Crystal	Space group	Method	Sr-site V_zz [×10²¹ V/m²]	Sr quadrupolar asymmetry parameter η_Q	Magnitude of the Sr quadrupole coupling constant [MHz]	max. NQR freq. (Sr) [MHz]	Ru-site V_zz [×10²¹ V/m²]	Ru quadrupolar asymmetry parameter η_Q
SrRuF5	C2/c	r2SCAN	-2.14	0.04	15.8	2.63	-16.6	0.68